| Compound | Symmetry | Case | Theory | Result |
|---|---|---|---|---|
| Mo2Nb | - | film with its surfaces parallel to the (10-10) planes, around 12 Å thick, {211} surface in the parent cubic setting, substitutional Ta on the outermost Mo sites | PBEsol | mean nearest-neighbour distance 2.674 Å; thickness between the outermost atoms 10.16 Å; substituent–host nearest-neighbor distance in the film 2.609 Å |
| SnO2 (100) surface | I-4, No. 82 | film thickness 10.0 Å | PBE | mean nearest-neighbour distance 1.966 Å; film thickness measured between the outermost atomic centers 5.587 Å; shortest interatomic distance 1.935 Å |